Within PBEsol on HSE06 geometries, the O-Zr pair (O_i–Zr_La) in hexagonal lanthanum sesquioxide (charge 0, spin 1/2, about Cs symmetry, nucleus: La with 8 O at 2.38 to 2.98 Å, 2.98 Å from the atom with the most spin, mean of 2 alike) (remark: this charge is never the stable one; the isotropic part lacks core polarization) is found to have an isotropic ¹³⁹La hyperfine coupling a of -13.6 MHz and an axial ¹³⁹La hyperfine coupling b (A∥ = a + 2b) of -0.76 MHz.